MACE-MPA-0 (machine-learned potential) run on orthorhombic ordered CrCoAl0.5Ga0.5 (Aem2), 2:2 superlattice finished: Hill shear modulus = 67.53 GPa, E_VRH = 173.8 GPa, ν_VRH = 0.287, polycrystalline longitudinal elastic wave velocity vl = 5.490 km/s, S-wave velocity of the polycrystalline material = 3.000 km/s, Debye characteristic temperature from elastic data = 438.1 K
SevenNet-l3i5 (machine-learned potential) run on orthorhombic Rh4Co2Al3Pt3 (Cmmm), 1:1 superlattice finished: Hill shear modulus = 68.24 GPa, E_VRH = 186.4 GPa, ν_VRH = 0.366, polycrystalline longitudinal elastic wave velocity vl = 5.243 km/s, S-wave velocity of the polycrystalline material = 2.413 km/s, Debye characteristic temperature from elastic data = 334.9 K
PET-OMAD-S (machine-learned potential) run on HfV2MoN2 (Imm2) (remark: doubtful: it relaxed to a cell whose proportions differ from the given one's by over 8%) finished: Hill shear modulus = 103.8 GPa, E_VRH = 267.7 GPa, maximum phonon frequency at Γ (simulation cell) = 719.7 1/cm, ν_VRH = 0.290, polycrystalline longitudinal elastic wave velocity vl = 6.144 km/s, S-wave velocity of the polycrystalline material = 3.342 km/s
EAM (force field) run on orthorhombic Co3Ni3Cu2 (Pmn21), 2:2 superlattice finished: Hill shear modulus = 68.43 GPa, E_VRH = 179.8 GPa, ν_VRH = 0.313, polycrystalline longitudinal elastic wave velocity vl = 5.333 km/s, S-wave velocity of the polycrystalline material = 2.780 km/s, Debye characteristic temperature from elastic data = 413.3 K
SevenNet-l3i5 (machine-learned potential) run on LaDyCo4B2C2 (Amm2), 1 + 1 superlattice (remark: not the ground state) finished: Hill shear modulus = 56.69 GPa, E_VRH = 151.9 GPa, ν_VRH = 0.340, polycrystalline longitudinal elastic wave velocity vl = 5.447 km/s, S-wave velocity of the polycrystalline material = 2.682 km/s, Debye characteristic temperature from elastic data = 388.6 K
SevenNet-0 (machine-learned potential) run on FeIr2Co (P4/mmm) finished: Hill shear modulus = 80.76 GPa, E_VRH = 221.5 GPa, elastic stiffness constant C11 = 356.8 GPa, elastic stiffness constant C12 = 264.0 GPa, elastic stiffness constant C13 = 250.8 GPa, elastic stiffness constant C33 = 346.2 GPa
PET-MAD-S 1.6 (machine-learned potential) run on tetragonal Mo6AlPt (P-4m2), 2:2 superlattice finished: Hill shear modulus = 114.8 GPa, E_VRH = 291.4 GPa, ν_VRH = 0.269, polycrystalline longitudinal elastic wave velocity vl = 5.799 km/s, S-wave velocity of the polycrystalline material = 3.262 km/s, Debye characteristic temperature from elastic data = 434.8 K
MACE-MPA-0 (machine-learned potential) run on NbWB4 (R3m), 1 + 1 superlattice finished: Hill shear modulus = 217.7 GPa, E_VRH = 527.7 GPa, maximum phonon frequency at Γ (simulation cell) = 870.0 1/cm, ν_VRH = 0.212, polycrystalline longitudinal elastic wave velocity vl = 8.049 km/s, S-wave velocity of the polycrystalline material = 4.865 km/s